Formula  Space group  Case  Theory  Remark  Result
Zr4Si2CN  P-3m1, trigonal  -  optB86b-vdW  -  E_f -1.07 eV atom⁻¹
Tl2CaTe4  Cccm, orthorhombic  in the CaIn2Te4 lattice  r2SCAN  doubtful: the gap is so narrow that the bands may be crossed or inverted  theoretical band-gap energy 0.06 eV
CuLi2RbSe2  I4mm, tetragonal  -  PET-MAD-S 1.6 (machine-learned potential)  -  atomic volume 24.8 Å3/atom
AlInLi2Se3S  P1, triclinic  -  r2SCAN  -  ε∞ (isotropic average) 4.828; polarization-averaged long-wavelength refractive index 2.197
Al5PBi2Sb2  R3m, rhombohedral  (0001) plane strained biaxially by +0.8%  LDA  -  strain energy Es 1.238 meV per atom; half-trace of the in-plane stress tensor (compression negative) 0.899 GPa
Pd4Ni  I4/mmm  +1% uniaxial strain along [110]  MEAM (force field)  without LO-TO splitting  maximum zone-center phonon frequency (no LO-TO splitting) 227 cm^-1
Al3CuNi2  Cmmm, orthorhombic  -  PBEsol  -  Debye characteristic temperature from elastic data 496.3 K
AlGa2AgY  F222, orthorhombic  -  PBEsol  -  density of states N(E) averaged over approximately EF ± 0.4 eV 0.230 states/eV per atom